Computed values

1. ThW2O8 (P-3m1): DFT (r2SCAN) net magnetic moment μ 0.00 μB/atom